Computed values

* reaction SiI* → I* + Si* on Si/Ti-terminated C54-TiSi2(131) (axes a < b < c): rev-vdW-DF2 dTS(Si-I), breaking bond 3.19 Å, ν‡ (magnitude of the imaginary frequency, fixed slab) 106 cm-1, net Bader charge of the adsorbate at the transition state -0.45 e, zero-point energy correction to the forward activation energy -0.02 eV
* underdense amorphous InGaZnO₄ of density 4.75 g/cm³, O atom (bonded to 1 In, 1 Ga and 1 Zn; 2.89 Å from the defect) at interstitial H (charge +1; as a hydroxyl; nearest metals Zn at 2.4 Å, Ga at 2.5 Å, Ga at 2.6 Å, In at 2.8 Å and In at 3.0 Å): LAK on r2SCAN geometries (remark: such values missed their lab check; a learned potential made the glass; includes a lasting rearrangement of the glass) ¹⁷O quadrupole coupling constant (C_Q) 5.34 MHz